First-principles data

compound & symmetry & case & theory & remark & result \\
\hline
graphite (C) & P63/mmc & -2.4% biaxial strain in the (0001) plane & rev-vdW-DF2 & - & elastic strain energy 42.00 meV/atom; average in-plane stress (tensile positive) -33.80 GPa \\
Mn$_2$Se$_4$Zn & Fd-3m, #227 & - & DFT (PBE) & - & mean atomic volume 22 Å3/atom \\
BiSb & P6$_3$mc, #186 & - & MS2 & - & formation enthalpy 0.2 eV/atom \\
kyawthuite (BiSbO4) & C2/c & +2% biaxial strain in the (001) plane & HSE06@PBE & doubtful: the k-points may have missed a band edge, or a crossing of bands & theoretical direct gap E$_g$,dir 4.197 eV \\